Computed values

L10 NiPd, (110) surface, 11.3 Å thick layer by PBE (remark: doubtful: it includes the strain energy of another functional's geometry) → surface energy 1.7 J/m²
AlSc2YN4 (Cm), (010) surface, 7.9 Å thick layer by PBEsol → surface energy 2.6 J/m²
MgS2 (R-3m), (11-20) surface, 5.9 Å thick layer by rVV10 (remark: doubtful: it includes the strain energy of another functional's geometry) → surface energy 0.8 J/m²
Cu2Sb (P4/nmm), (100) surface, 4.0 Å thick layer by PET-OMat-S (machine-learned potential) → surface energy 0.8 J/m²
Cu5Ni (C2/m), (010) surface, 15.1 Å thick layer by PBE (remark: doubtful: it includes the strain energy of another functional's geometry) → surface energy 1.6 J/m²
ZrHf (P-6m2), (11-20) surface, 6.4 Å thick layer by MACE-MPA-0 (machine-learned potential) → surface energy 1.7 J/m²
ZnGeN2 (R3m), (11-20) surface, 8.1 Å thick layer by PBEsol (remark: doubtful: it includes the strain energy of another functional's geometry) → surface energy 1.3 J/m²
karrooite (Ti2MgO5), (001) surface, 10.1 Å thick layer by MACE-MPA-0+D3(BJ) (machine-learned potential) → surface energy 1.5 J/m²
cubic AlSb, (110) surface, 4.4 Å thick layer by PBEsol (remark: doubtful: it includes the strain energy of another functional's geometry) → surface energy 0.5 J/m²
Ta2Si (I4/mcm), (101) surface, 7.9 Å thick layer by PBE → surface energy 2.6 J/m²
GeSiC (C2/m), (010) surface, 6.9 Å thick layer by r²SCAN (remark: doubtful: it includes the strain energy of another functional's geometry) → surface energy 1.3 J/m²
ilmenite-type TiMgO3, (11-20) surface, 5.1 Å thick layer by PBE → surface energy 1.1 J/m²
L21 InCu2La, (110) surface, 4.8 Å thick layer by PBE+D4 (remark: doubtful: it includes the strain energy of another functional's geometry) → surface energy 1.2 J/m²
CuAl (C2/m), (001) surface, 21.6 Å thick layer by r²SCAN (remark: doubtful: it includes the strain energy of another functional's geometry) → surface energy 1.1 J/m²
NbTaO5 (P2_1/m), (010) surface, 9.6 Å thick layer by MACE-MPA-0 (machine-learned potential) → surface energy 0.7 J/m²
HgCdSSe (P3m1), (11-20) surface, 8.5 Å thick layer by r²SCAN → surface energy 0.2 J/m²